compound	space group	theory	bulk modulus B [GPa]
Zn2Ag4Zr3	Cccm	r²SCAN	113